Task: estimate the GFN1-xTB (tight binding) result for AlGa₅N₆ [Cm] (remark: without LO-TO splitting).
Answer: highest Γ-point phonon frequency 511 cm⁻¹